cubic gold indium chromium sulfide AuInCr4S8 (F-43m) was studied in r²SCAN, where its maximum atom-resolved spin moment equals 2.720 μ_B.
orthorhombic intermetallic Ag3Cu3Bi2 (Pmm2) ((001) biaxial strain, ε = -1.5%) was studied in GGA-PBE, where its distance from silver to the furthest atom in its first coordination sphere equals 3.400 Å and its out-of-plane strain normal to (001) equals 2.435 %.
Within GGA-PBEsol, tetragonal BaClBr (P4/nmm) is found to have a calculated Eg of 4.3 eV.
Within GGA-PBEsol, cubic potassium barium hydride KBaH3 (Pm-3m) is found to have a theoretical density of 2.997 g cm⁻³, an average distance from each atom to its closest neighbor of 2.508 Å, a lattice parameter a of 4.633 Å and an average of the 6 shortest interatomic distances from the K site of 2.316 Å.